Simulation summary

We ran r2SCAN on the Na(Mg) defect (site 2 of 2) in ordered Mg0.5Zn0.5O (space group Pmmn, #59) (12.5% Na substitution) and found that its cell parameter a is 3.010 Å, its cell parameter along the b axis is 4.232 Å, its c-axis lattice parameter is 12.05 Å, its average nearest-neighbor distance at the 6-coordinate dopant site is 2.239 Å and its atomic volume change ΔΩ/Ω0 is 0.790 %.
We ran SevenNet-0 (machine-learned potential) on the neutral V(Hf) defect in tetragonal HfO2 (-3% biaxial (001) strain, 24-atom supercell, O-rich conditions) and found that its E_f is 4.49 eV.
We ran PBEsol on the neutral Re(Ru) defect in ReRu (space group R-3m, #166) (32-atom simulation cell) and found that its average DOS within approximately ±0.4 eV of the Fermi level is 0.931 states/eV per atom.
We ran PET-OMAD-S (machine-learned potential) on a MoGeSi(1 1 0) slab (space group I4mm, #107) (4.6 Å thick film) and found that its surface energy per unit area is 1.88 J/m².
We ran PBE+D3(BJ) on the Cl(Se) defect in ordered SnS1.5Se0.5 (space group P2/m, #10) (1/4 substitution) and found that its substitution energy is -0.61 eV.
When a WZ AlAs(11-20) slab (10.0 Å thick film) is calculated with RPBE, the electron affinity χ is 3.63 eV. Measurements on AlAs (F-43m) find an electron affinity of 3.5 eV (300 K).
When a sheet of Bi3Se4 (space group R-3m) (2 layers) is calculated with LDA (VWN), the average DOS within approximately ±0.2 eV of the Fermi level is 0.356 states/eV per atom.
We ran r2SCAN on a 2D form of CdGeSe3 (space group R3m, #160) (2L) and found that its average DOS within approximately ±0.2 eV of the Fermi level is 0.525 states/eV per atom.